ScMnPb [Pnma] by hybrid DFT (HSE06) -> computed energy band gap 0.0 eV
MnIrO$_4$ [Pmc2$_1$] by rVV10 -> computed energy band gap 0.0 eV
AgIn$_2$LaBi$_2$ [P$\bar{3}$m1], with the lattice vectors of AgLi$_2$LaBi$_2$ by DFT (PBEsol) -> computed energy band gap 0.0 eV
MgIrCuZn [Pmmm] by hybrid DFT (HSE06) -> computed energy band gap 0.0 eV
Zr$_2$WSi$_2$ [P4/mbm], biaxially strained by +2.4% in the (001) plane, cell otherwise fixed by rev-vdW-DF2 -> computed energy band gap 0.0 eV
Cs$_2$AlInC$_4$O$_{12}$ [P$\bar{1}$] by DD-r2SCANH -> computed energy band gap 8.0 eV
Co$_5$Ga$_4$Al [P4/mmm], [110] axis strained uniaxially by +0.75% by HSE12s+SOC -> computed energy band gap 0.0 eV
Ba2CPNIBr [Pm] by vdW-DF-C09 -> computed energy band gap 2.9 eV
Hf3ZrPd4Ge4 [Pm], -1% biaxial strain in the (001) plane by OFR2 -> computed energy band gap 0.0 eV
Pb2HgO2Cl2 [C2/m], -1.2% biaxial strain in the (010) plane by DSH -> computed energy band gap 3.6 eV
IrRh$_2$Co$_2$Pt$_3$ [Fmmm] by DFT (r2SCAN) -> computed energy band gap 0.0 eV
copper(II) selenide (CuSe) [C2/m] by hybrid DFT (HSE06) -> computed energy band gap 0.0 eV